Simulation summary

With rev-vdW-DF2, we obtain for TaPbSeS [C2/m] (remark: doubtful: it includes the strain energy of another functional's geometry) a ΔH$_{mix}$ relative to TaPbSe$_2$ (P63/mmc) and TaPbS$_2$ (P63/mmc) of 4.383 meV atom⁻¹.